Within PBEsol on r2SCAN+rVV10 geometries, a free-standing (-111) film of 6 cation layers cut from monoclinic (P21/c) Hf0.5Zr0.5O2 (Hf and Zr in alternate planes, with 2 H2O taken up on each face, doped with 1 Sr for Hf and 1 O vacancy per 44 Å² cell, dopants in the second cation layer at the face with the higher vacuum level before doping) (remark: not checked against measurements) is found to have a doping reaction energy (reactant: rock-salt SrO, by-product: monoclinic HfO2) of 1.276 eV per Sr.